DFT results

Q: What does r²SCAN+rVV10 give for an m-Hf0.5Zr0.5O2 (-111) slab in vacuum (P21/c, 6 cation layers) (Hf/Zr alternating plane by plane, clean surfaces, 1 substitutional Be at Hf sites with 1 O vacancy in a 44 Å² lateral cell, dopants in the surface cation layer) (remark: not checked against measurements)?
A: The ECN_av(Be) is 3.0, the average Be–ligand distance in the first coordination shell is 1.573 Å, the ⟨q_Bader⟩ of Be is 1.73 e, the minimum distance between Be and the oxygen vacancy is 2.57 Å and the average bond vector change in regions remote from the dopants is 0.01 Å.